DFT results

gas-phase reaction Hf(NEtMe)(OMe)3 → HfH(OMe)3 + MeN=CHMe by transition-state theory on ωB97M(2)//PBE0-D3(BJ) (remark: not checked against measurements; the saddle lies below the separated products) -> log10 of the high-pressure rate constant in s⁻¹ (300 °C) -2.6, log10 of the high-pressure rate constant in s⁻¹ (400 °C) -0.3